Computed values

We ran DFT-PBEsol on vacancies created by randomly removing V atoms in VSi2 (P6_222) (concentration 10% on the vanadium sublattice, 3.2 per 100 sites overall) and found that its calculated density is 4.58 g/cm3 and its volume change relative to the perfect crystal with the same number of lattice sites (uncertainty at least 0.5 percentage points) is -0.7 %.
When the aqueous-phase reaction of H2O with SiH2(OH)-SiH2OH (Si cluster model) that breaks the Si-Si bond (in neat water with 3 additional explicit waters, associative route) is calculated with DLPNO-CCSD(T)/CBS//B3LYP-D4 plus ωB97M-V/SMD solvation (remark: this method missed its lab check; the change with temperature is unreliable), the log10 of the per-bond transition state theory rate in s⁻¹ at 80 °C in pure H2O is -7.0 and the log10 of the per-bond transition state theory rate in s⁻¹ at 160 °C in pure H2O is -4.9.
We ran rev-vdW-DF2 on the reaction CCCC* → CCC* + C* on Co/Si-terminated CoSi(100) (remark: not checked against measurements; the surface itself rearranges) and found that its reaction energy relative to isolated adsorbed species, without coadsorbate interactions is 0.33 eV.
We ran ωB97M-V/C-PCM//B3LYP-D4 on OH⁻-induced splitting of Ge(SiH3)2F-SiH3 (SiGe model cluster) at its Ge–Si bond under aqueous conditions (associative pathway, 3 additional explicit waters, etchant concentration 1 mol/L) (remark: this method missed its lab check; ωB97M-V's barriers for Ge and SiGe are far above those from measured etch rates) and found that its overall free-energy barrier ΔG‡ (25 °C, largest climb from the reactants or any earlier minimum) is 118.4 kJ/mol and its log10 of the per-bond transition state theory rate in s⁻¹ at 25 °C in 1 M etchant is -7.9.
We ran HISS on Ti_i in β-Si3N4 (total magnetic moment 2 μB for q = +2 and 3 μB for q = +1) (remark: such values missed their lab check) and found that its emission linewidth at 0 K for electron capture by the +2 charge state is 0.54 eV and its FWHM at 0 K of the luminescence from hole capture by a centre of charge +1 is 0.56 eV.
When substitutional N on the O site in amorphous Ga-Zn-O (Ga:Zn = 1:5) (fourfold O site in the pristine host, with Ga at 1.87 Å and Zn at 2.02, 2.03 and 2.12 Å) is calculated with DD-PBE0 (remark: a learned potential made the glass; not checked against measurements, and a related check on crystals missed; a single hole may be bound too weakly; one site in one model), the effective U parameter (correlation energy) is 0.29 eV.
When Nb on Hf's site in free-standing monolayer 1T-HfSe2 is calculated with hybrid DFT (HSE06) (remark: a lower bound, as the guest's own compounds aren't counted; not checked against measurements), the neutral dopant formation energy in Hf-rich conditions with bcc Nb as the dopant reference is 2.22 eV and the neutral dopant formation energy in Se-rich conditions with bcc Nb as the dopant reference is -2.43 eV.
When a Ta atom (in C8H24N4Ta; bonded to 4 N, and to 3 Ru of the surface) of the adsorbed product of the step Ta(NMe2)5 → Ta(NMe2)4* + NMe2* on clean Ru(0001) (areal coverage of 0.99 per square nanometer) is calculated with r2SCAN ΔSCF on r2SCAN+rVV10 geometries (remark: not checked against measurements; the product may have lower forms; less sure for a transition metal in a compound), the core-level Ta 4f7/2 binding-energy shift (relative to Ta bonded to 5 N in gaseous Ta(NMe2)5, after adding the adsorbate-free surface's work function) is -0.35 eV, the initial-state part of the Ta 4f7/2 shift (relative to Ta bonded to 5 N in gaseous Ta(NMe2)5, after adding the adsorbate-free surface's work function) is 2.10 eV and the final-state (screening) part of the Ta 4f7/2 shift (relative to Ta bonded to 5 N in gaseous Ta(NMe2)5, after adding the adsorbate-free surface's work function) is -2.45 eV.